formula & case & functional & remark & binding energy of the Ru 3d5/2 photoemission line (zero at the Fermi level, calibrated using one measured line) [eV] & binding energy offset of the ruthenium 3d5/2 photoemission peak from the substrate's own peak [eV] \\
\hline
clean (0001) surface of ruthenium & surface Ru atom (bonded to H and 9 Ru, and to Si of the adsorbate; 0.1 Å above the adsorbate-free surface's top heavy atom; one of 3 alike) beside reacted SiH4 (split into SiH (on Ru) and 3 × H (on Ru)), adsorbed at an areal density of 0.99/nm² & RPBE ΔSCF on r²SCAN+rVV10 geometries & its lab check passed, but had no case like this; other products may be lower & 279.65 & -0.35 \\